Calculated properties

Formula	System	Functional	Remark	Initial-state chemical shift of the O 1s binding energy from its mean in the defect-free film [eV]	Initial-state chemical shift of the O 1s XPS binding energy from the same atom's defect-free value [eV]
low-density amorphous InGaZnO4 (4.75 g/cm³)	O atom (bonded to 1 In and 2 Ga; 3.09 Å from the defect) at an O vacancy holding one H (charge -1; as H on metal; the missing O was bonded to 1 Ga and 3 Zn; nearest metals Ga at 1.7 Å, Zn at 1.8 Å, Zn at 2.1 Å, Ga at 3.7 Å and In at 3.7 Å)	r2SCAN	not checked against measurements; a learned potential made the glass; it may ionize in a larger cell; metals trap two of the electrons, and in HSE06 such forms are almost never as stable as charge +1; without the cell's charged background, about 0.2 eV higher per unit of positive charge; with the core hole its sign may differ	-0.13	0.17
amorphous indium gallium zinc oxide with an atomic ratio of In:Ga:Zn = 4:2:3	O atom (bonded to 2 In and 2 Zn; 2.62 Å from the defect) at an O vacancy holding two H (charge 0; as two H on metals; the missing O was bonded to 3 In and 1 Zn; nearest metals Zn at 2.1 Å, In at 2.2 Å, In at 2.3 Å, In at 2.5 Å and Zn at 3.1 Å)	r2SCAN	not checked against measurements; a learned potential made the glass; with the core hole its sign may differ	0.36	0.01